Computed values

Compound & Space group & Case & Theory & Remark & Result \\
\hline
borosilicate glass B-O scission by H$_{2}$PO$_{4}$⁻ (aqueous, cluster model B(OH)$_{2}$-OSi(OH)$_{3}$) & - & 3 additional explicit water molecules, 1 M etchant, associative mechanism & LC-ωPBE-D3(BJ)/SMD//B3LYP-D4 & this method missed its lab check & Gibbs free energy barrier at 25 °C (largest rise from the reactants or any preceding minimum) 37.5 kJ/mol; log₁₀(k$_{TST}$/s⁻¹) per bond (25 °C, [etchant] = 1 M) 6.2 \\
HF on the bare ruthenium (10-10) surface & - & molecular adsorbate, areal density 1.09 nm⁻² & RPBE & the same calculation in r2SCAN+rVV10 missed its lab check & adsorbate binding energy E$_{b}$ (more negative = stronger binding) -0.14 eV \\
KAu4In6 & P-6m2 & r2SCAN structure & LAK + Boltzmann transport with a constant mean free path & not checked against measurements & Δρ$_{⊥}$/ρ$_{0}$ (orbital, averaged over three axes, Bλ = 100 T·nm) 3.8 %; Δρ$_{⊥}$/ρ$_{0}$ (orbital, averaged over three axes, Bλ = 1000 T·nm) 81 %; longitudinal orbital MR (three-axis average, field × mean free path = 100 T nm) 1.4 %; longitudinal orbital MR (three-axis average, field × mean free path = 1000 T nm) 23 % \\
germanium & P6$_{3}$/mmc & Ti substituting for Ge at the I3-type (T2) stacking fault on the (0001) plane, charge state 0 & r2SCAN (VASP) & - & Bader charge on Ti at the site closest to the fault plane 1.3 e; distance from Ti on the site closest to the fault plane to its nearest Ge neighbor 2.508 Å; Ti off-site displacement (site nearest the fault plane) 0.03 Å; Q$_{Bader}$(Ti), far from the fault 1.3 e; smallest titanium–germanium separation well away from the fault 2.510 Å; off-center displacement of Ti far from the fault 0.01 Å \\
alpha-trisilicon tetranitride & P31c & H in an interstitial position, at the chemical-potential limit giving the lowest formation energy, Δμ(H) = -0.71 eV (elemental reference) & r2SCAN with HSE06 band edges & a lower state may be missing; not checked against measurements & ΔE$_{f}$(q = +1) with the Fermi energy at the VBM -1.26 eV; ΔE$_{f}$(q = 0) with the Fermi energy at the VBM 3.09 eV; ΔE$_{f}$(q = -1) with the Fermi energy at the VBM 6.22 eV; midgap formation energy 1.80 eV \\
monoclinic HfO2 & P21/c & interstitial O next to interstitial O, charge +1, spin 1/2, about C1 symmetry, nucleus: O with 1 O at 1.37 Å and 3 Hf at 2.18 to 2.35 Å, 1.37 Å from the atom with the most spin & HSE06 hybrid DFT & - & ¹⁷O isotropic hyperfine coupling constant -17.2 MHz; ¹⁷O dipolar hyperfine coupling T (A∥ = a$_{iso}$ + 2T) -27.5 MHz; ¹⁷O C$_{Q}$ -15.7 MHz; EFG asymmetry parameter η 0.22; N↑ − N↓ in the atom's Voronoi cell 0.131 electrons; local s-channel spin population (PAW-sphere projection) 0.003 electrons \\
H interstitial in low-density amorphous InGaZnO$_{4}$ (4.75 g/cm³) & - & average over samples, Fermi energy at the conduction band bottom, with respect to ½H$_{2}$ & DD-PBE0 & a learned potential made the glass; not checked against measurements & ΔE$_{f}$ of the most stable configuration among the sites, q = +1 -0.41 eV; defect formation energy at the lowest-energy site (q = -1, only the hydride counted for q = -1) -0.48 eV \\
bare cobalt(0001) & - & reaction [C6H5N]H* + MoO2Cl2 → [C6H5N]MoO2Cl* + HCl at a full inhibitor layer of aniline (bound by aniline → C6H6N* + ½ H2; 2.0 per nm²), at a gas pressure of 10 Pa, in a 1.47 nm² simulation cell & transition-state theory on optB88-vdW//r2SCAN+rVV10 & not checked against measurements; from a constrained structure, not a true saddle; with estimated vibrations & activation energy of the reaction from the adsorbed state, from the local Arrhenius slope at 400 °C 0.60 eV; log10 of the forward rate constant from the adsorbed state (s⁻¹) at 400 °C 8.7; log10 of the backward rate constant (s⁻¹) at 400 °C 6.0; log10 of the reaction probability at 400 °C -0.1 \\
amorphous SiO$_{2}$ with a methylated surface, used as a model of SiOCH, having 2.8 Si-CH$_{3}$ and 1.4 OH per square nanometer & - & bis(2,4-dimethylpentadienyl)ruthenium adsorbed on a full inhibitor layer of (dimethylamino)trimethylsilane (bound by SiMe3(NMe2) + H* → SiC3H9* + C2H7N; 0.7 per nm²), 1.45 nm² supercell & HSE06-D3(BJ)//r2SCAN+rVV10 & not checked against measurements; one patch of a glass that a learned potential made; the slab may have a lower form & non-dissociative adsorption energy (negative if bound) -0.75 eV \\
Si vacancy near the interface of SiO2 on the polar faces of 4H-SiC (model 4) & - & in 4H-SiC, 3.8 Å from C-face SiO$_{2}$/4H-SiC(000-1) interface 2, site coordinated by 4 C & HSE06 hybrid DFT & one site in one model; the defect moves or rebonds away from this site; this method missed its lab check & optical charge-transition level from charge +2 to +1, relative to the 4H-SiC VBM 1.69 eV; ionic relaxation energy in charge state +1 after a vertical transition from charge state +2 0.42 eV; optical charge-transition level from charge +1 to +2, relative to the 4H-SiC VBM 0.81 eV; ionic relaxation energy in charge state +2 after a vertical transition from charge state +1 0.45 eV; mass-weighted structural difference between the equilibrium geometries in charge states +2 and +1 0.9 amu^½ Å \\
amorphous InGaZnO_x (In/Ga/Zn molar ratio 1/4/1) & - & Ga atom (neighbours O at 1.82, 1.87 and 1.94 Å; H at 1.56 Å; nearest metal Zn at 3.02 Å; 1.56 Å from the defect) at an O vacancy holding two H (charge +2; as one H on metal and a hydroxyl; the missing O was bonded to 3 Ga; nearest metals Ga at 1.8 Å, Ga at 2.4 Å, Ga at 2.8 Å, Ga at 2.9 Å and Ga at 3.1 Å) & r2SCAN ΔSCF & not checked against measurements; a learned potential made the glass; without the cell's charged background, about 0.2 eV higher per unit of positive charge & Ga 2p XPS binding energy shift vs. the mean over Ga atoms in the defect-free film 0.02 eV \\
zincblende gallium monoarsenide & - & Fe in an interstitial position, neutral defect with 2 unpaired electrons, concentration 1 × 10²⁰ cm⁻³ & HSE06 (partly with r2SCAN force constants) + T-matrix and Boltzmann transport & the same calculation in r2SCAN missed its lab check; leaves out scattering by the defect's spin or reorientation & mean phonon-defect scattering rate τ⁻¹ at a frequency of 0.5 THz 0.026 ns⁻¹; mean phonon-defect scattering rate τ⁻¹ at a frequency of 1 THz 0.53 ns⁻¹; mean phonon-defect scattering rate τ⁻¹ at a frequency of 1.5 THz 4.6 ns⁻¹; mean phonon-defect scattering rate τ⁻¹ at a frequency of 2 THz 31 ns⁻¹; mean phonon-defect scattering rate τ⁻¹ at a frequency of 3 THz 36 ns⁻¹; mean phonon-defect scattering rate τ⁻¹ at a frequency of 4 THz 9.1 ns⁻¹ \\